amorphous SiO2 with one OH group per six Si atoms (Si36O75H6 model), reaction Si-OH + HBr → Si-Br + H2O of one molecule with one Si-OH bond, at one 1.62 Å bond in a linkage with Si–O–H angle 124°, chosen for a low saddle-point energy, nearest neighbours 4 O for the attacked Si and 1 H plus 1 Si for the leaving O / r²SCAN on r²SCAN+rVV10 geometries (remark: the same calculation in r2SCAN+rVV10 missed its lab check on reaction energies; the glass is a bond-switching model) / reaction energy (relative to the gas-phase molecule and pristine glass, by-product in the gas phase, negative if exothermic): 0.31 eV
a-Si2N2O (1.7 NH2 nm⁻², 3.4 OH nm⁻², 3.4 NH nm⁻²), etch step (*NH)2(*O)Si(OH) + HCl(g) → (*NH)2SiCl(OH) + *OH (HCl breaking the Si-O back bond), cleavage of the 1.66 Å bond of the Si initially coordinated by O at 1.62 and 1.66 Å and N at 1.70 and 1.73 Å, cell area 1.18 nm² / RPBE//r²SCAN+rVV10 (remark: not checked against measurements; one patch of a glass that a learned potential made; one site of one small amorphous model; the surface is metastable, as it has a lower form) / reaction energy from separated reactants to product at the most favorable site found: 0.00 eV
Pt(111) clean surface, reaction WF5* → WF4* + F* (further dissociation; following WF6 → WF5* + F*; the grafted W is bonded to one Pt of the surface), cell cross-section 1.07 nm² parallel to the surface / rev-vdW-DF2//r²SCAN+rVV10 (remark: not checked against measurements; its electronic state is in doubt) / E_rxn: 0.81 eV
CH2* dissociation to CH* + H* on the CoSi2(110) surface exposing both Co and Si / rev-vdW-DF2 (remark: not checked against measurements) / ΔEr (each adsorbed species calculated separately): 0.41 eV
reaction Al(N(CH3)2)(CH3)2* → Al(N(CH3)2)(CH3)* + CH3* on Al-terminated D023-ZrAl3(110) / rev-vdW-DF2 (remark: this method puts whole depositions too far uphill) / ΔEr (each adsorbed species calculated separately): -0.10 eV
splitting of CH3OH* into CH3* and OH* on the (211) face of rhodium with preadsorbed chlorine at 5.6 × 10¹⁴ cm⁻², 1.07 nm² of surface per periodic cell / r²SCAN+rVV10//rev-vdW-DF2 (remark: not checked against measurements; the slab's lower magnetic state isn't used) / ΔEr (each adsorbed species calculated separately): 0.17 eV
CH3CH2OH* dissociation to CH3CH2O* + H* on CH3/Ru(0001) with 5.9 CH3 species/nm², 1.02 nm² of surface per periodic cell / rev-vdW-DF2 (remark: not checked against measurements) / ΔEr (each adsorbed species calculated separately): -0.68 eV
decomposition of adsorbed RuH(PF3)3 to adsorbed RuH(PF3)2 and adsorbed PF3 on Al/Ru-terminated RuAl(110) / RPBE//rev-vdW-DF2 (remark: this method puts whole depositions too far uphill) / ΔEr (each adsorbed species calculated separately): -0.54 eV